PBEsol gives a neutral Zr vacancy in LaZrGe (space group P4/nmm) (24-atom cell, from the pure elements) a defect formation energy of 1.70 eV.

PET-OMat-S (machine-learned potential) gives a neutral Al vacancy (V_{Al}) in MoPd₆Al (space group P4/mmm) (32-atom cell, from the pure elements) a defect formation energy of 2.81 eV.

r2SCAN gives a neutral In vacancy (V_{In}) (site 5 of 7) in In₇P₃AsSb₃ (space group Cm) (42-atom cell, from the pure elements) a defect formation energy of 2.06 eV.

r2SCAN+D4 predicts that a neutral In vacancy (V_{In}) (site 3 of 3) in In₃GaAl₃N₇ (space group R3m) (42-atom cell, from the pure elements) has a defect formation energy of 5.92 eV.